compound; system; method; remark; reverse activation barrier from the separately adsorbed products [eV]
cleavage of SiH3Cl* into SiH3* + Cl* on a TaSi2(10-12) slab terminated by Si and pre-covered by 7.9 CH3 per nm²; slab area 1.53 × 10⁻¹⁴ cm² per cell; rev-vdW-DF2; "this method missed its lab check on clean surfaces' barriers; the surface itself rearranges; the layer has a lower arrangement that the search missed; the barrier may be far too high, as the path may not begin at the reactant's lowest pose; the saddle has no imaginary mode on a rigid slab; further bonds break past the saddle"; 1.68